Simulation summary

compound, space group, method, excess enthalpy over a mechanical mixture of Pm-3n MgO and Pm-3n ZnO [meV per atom]
magnesium zinc oxide (Mg5ZnO6), P-4m2, rigid-ion Morse (force field), 0.188